First-principles data

Mg2CdS2Se (Cmc2_1, #36), Au substitutional on Mg (Au_Mg), 1 out of 12 by DFT-LDA (remark: doubtful: it includes the strain energy of another functional's geometry) => substitution energy 4.1 eV
PdAu9Ag2 (P4/mmm, #123), Pt substitutional on Au (Pt_Au) (site 3 of 4), 1 out of 36 by PET-MAD-S 1.6 (machine-learned potential) => substitution energy 0.1 eV